Calculated properties

DFT-PBE run on RbCa4AsO3 (P-6m2, #187), +1.6% uniaxial strain along [0001] finished: lowest zone-center optical phonon frequency (negative if imaginary) = -33.15 cm-1, direction-averaged optical dielectric constant = 4.372, directionally averaged long-wavelength refractive index = 2.091
DFT-PBE run on SnSi3CGe3 (Cm), -2.25% biaxial strain in the (001) plane, other dimensions held (remark: doubtful: the gap is so narrow that the bands may be inverted) finished: CBM effective mass = 0.23 mₑ
EAM (force field) run on FeNi6Al (P4/mmm, #123) finished: G_Hill = 61.53 GPa, polycrystalline Young's modulus (Hill) = 161.2 GPa, elastic constant C11 = 247.8 GPa, elastic constant C12 = 56.20 GPa, elastic constant C13 = 118.8 GPa, elastic constant C33 = 185.7 GPa
DFT-r2SCAN run on AgCu2Ge (Pm, #6), -4.5% uniaxial strain along [010] finished: lattice parameter along the a axis = 4.749 Å, unit-cell edge length b = 4.046 Å, c-axis lattice parameter = 5.942 Å, D_calc = 8.953 g/cm^3, average nearest-neighbor distance ⟨dNN⟩ = 2.540 Å, minimum distance from Ge to its nearest neighbors = 2.482 Å
DFT-PBEsol run on zinc blende HfC (F-43m, #216) (remark: doubtful) finished: volume per atom = 15.8 A^3/atom
HSEsol run on Bi2ScIn3Sb2Te12, nanosheet, +1.5% biaxial strain in its plane finished: calculated Eg = 0.46 eV
rev-vdW-DF2 run on Ge2InSbTe5 (R3m) finished: E_form = -0.14 eV atom⁻¹
HSE06@PBE run on InS, nanosheet finished: E_vac − E_CBM = 4.14 eV
DFT-PBEsol run on InGaAlP3 (Cm) finished: calculated Eg = 1.37 eV
PET-OMAD-S (machine-learned potential) run on delafossite CuRhO2 (R-3m, #166), +0.8% uniaxial strain along [1-100] finished: strain energy = 0.280 meV atom⁻¹, stress along the uniaxial loading direction (positive for tension) = 0.962 GPa
r2SCAN+D3(BJ)-ATM run on ScInSiGeO7 (P1, #1), +2.4% biaxial strain in the (001) plane, other dimensions held finished: mh* (harmonic average over directions) = 2.244 mₑ
DFT-PBEsol run on SrZn2P2 (P-3m1, #164), +1.5% shear strain between [11-20] and [0001] finished: lowest zone-center optical phonon frequency (negative if imaginary) = 81.35 cm-1